DFT results

According to DFT (r2SCAN), Fe2MnAl (space group P4mm, tetragonal) has a Fe 3d partial density of states at the Fermi level per eV per Fe atom of 0.79, a Mn 3d partial density of states at the Fermi level per eV per Mn atom of 0.51 and an Al 3p partial density of states at the Fermi level per eV per Al atom of 0.18.
At the r2SCAN+rVV10 level, RaBeCl4 (space group Pnna) shows an E_f of -2.35 eV atom⁻¹.
According to DFT (r2SCAN), CrMn2InN (space group P4/mmm) has a zz component of the Cr electric-field-gradient tensor in its principal axis system of -5.04 ×10²¹ V/m², a chromium electric field gradient (EFG) asymmetry parameter of 0.00, a magnitude of the Cr quadrupole coupling constant of 18.3 MHz, a highest pure quadrupole resonance frequency of chromium of 9.14 MHz, a zz component of the Mn electric-field-gradient tensor in its principal axis system of -5.32 ×10²¹ V/m² and a manganese electric field gradient (EFG) asymmetry parameter of 0.41.
According to DFT (r2SCAN), ZrCoAs (space group Pnma) has a Bader partial charge averaged over Zr sites of 1.52 e, a Bader partial charge averaged over Co sites of -0.30 e and a Bader partial charge averaged over As sites of -1.22 e.
According to DFT (r2SCAN), BaOsO5 (space group Imm2, orthorhombic) has an effective mass of holes in the a direction of 3.6 mₑ, a b-axis hole effective mass of 7.9 mₑ and an effective mass of holes in the c direction of 20 mₑ.
At the r2SCAN shifted to the HSE06 gap+SOC level, Rb3TlBr4 (space group I4/mmm, tetragonal) shows a long-wavelength refractive index of 1.77, a high-frequency dielectric constant of 3.12, an index of refraction at 589 nm of 1.82, a long-wavelength birefringence of 0.016, a Δn at 589 nm of 0.028 and an Abbe coefficient of 18.
At the r2SCAN+U level, Ca2NiPoO6 (space group P2_1/c, monoclinic) shows a m_h at 4° to the (001) plane normal of 0.82 mₑ, a b-axis hole effective mass of 1.8 mₑ and an effective hole mass along a direction 4° from the a axis of 1.9 mₑ.
At the DFT (r2SCAN) level, Na2AgCaF6 (space group P1) shows a closest Ag–F contact distance of 2.11 Å, a closest Ca–F contact distance of 2.18 Å and a closest Na–F contact distance of 2.20 Å.